CoB in No. 141 was studied in DFT-HSE06, where its computed band gap Eg equals 0.00 eV. Experiment gives CoB (Pnma) a band gap of 0 eV (a metal, no gap).
Within HSE06+D3, a 2D sheet of H3OBr in No. 160 (2 layers thick) is found to have a computed band gap Eg of 5.75 eV.
A 2D sheet of GaSF in No. 160 (3 layers thick) was studied in rVV10, where its computed band gap Eg equals 0.00 eV.
Within DD-r2SCANH, NaLiH6Si4O12 in No. 9 is found to have a computed band gap Eg of 9.73 eV.
Within r2SCAN+rVV10, Ta3Au in No. 123 is found to have a computed band gap Eg of 0.00 eV. Experiment gives Ta3Au (A15, Pm-3n) a band gap of 0 eV (a metal, no gap).
Within DFT-HSE06, Tl3ClBr2(001) in No. 71 (d_slab = 13.7 Å) is found to have a computed band gap Eg of 3.50 eV.
Within DFT-PBEsol, the (100) surface of LiNbWO6 in P-421m (4.7 Å film) is found to have a computed band gap Eg of 3.64 eV.
Li3SbNi2O6(010) in No. 12 (d_slab = 4.5 Å) was studied in DFT-r2SCAN, where its computed band gap Eg equals 1.14 eV.
Within vdW-DF-C09, TiPt2Zn2 in No. 12 is found to have a computed band gap Eg of 0.00 eV.
Within DFT-r2SCAN, a film with its surfaces parallel to the (0001) planes of Pt2Au (around 14 Å thick, {111} surface in the parent cubic setting, substitutional Ni on the outermost Pt sites) (remark: doubtful: the cell isn't fully relaxed) is found to have a computed band gap Eg of 0.00 eV.
Within DFT-PBEsol, CoPtNi2(100) in No. 119 (d_slab = 5.4 Å) is found to have a computed band gap Eg of 0.00 eV.
V5WRu4(110) in No. 123 (d_slab = 6.3 Å) was studied in DFT-r2SCAN, where its computed band gap Eg equals 0.00 eV.
V3WCr(110) in No. 12 (d_slab = 8.7 Å) was studied in SG4, where its computed band gap Eg equals 0.00 eV.
MgLa2NbO6(11-20) in No. 148 (d_slab = 5.7 Å) was studied in r2SCAN+rVV10, where its computed band gap Eg equals 0.20 eV.
Within DFT-HSE06, NaLi3C4N4 in Pm is found to have a computed band gap Eg of 7.27 eV.
Ca3Mg4Y2(0001) in No. 164 (d_slab = 10.2 Å) was studied in MS-B86bl, where its computed band gap Eg equals 0.00 eV.
Within r2SCAN+D3(BJ)-ATM, MoReS4 in No. 6 is found to have a computed band gap Eg of 0.29 eV.
Cd2Hg2SiGeSe8 in No. 5 was studied in MGGAC, where its computed band gap Eg equals 1.98 eV.
Ba2Sr2P2O in No. 139 was studied in LMBJ, where its computed band gap Eg equals 1.39 eV.
Within DFT-HSE06, the (100) surface of Cs2IrCl4Br2 in I4/mmm (14.8 Å film) (remark: doubtful: the cells may be in different spin or electronic states, so their differences needn't come from the stated change) is found to have a computed band gap Eg of 1.06 eV.
Within DFT-HSE06, MgYAu2(110) in No. 123 (d_slab = 7.2 Å) is found to have a computed band gap Eg of 0.00 eV.
Within DFT-HSE06, LaOH in F-43m is found to have a computed band gap Eg of 4.77 eV.
VO2(100) in No. 63 (d_slab = 8.4 Å) was studied in DFT-HSE06 (remark: doubtful), where its computed band gap Eg equals 1.51 eV. Measurements on bulk VO2 (monoclinic M) find a band gap of 0.7 eV (approximate, insulating low-temperature phase).
Within AM05, Ta5VPt2 in No. 115 is found to have a computed band gap Eg of 0.00 eV.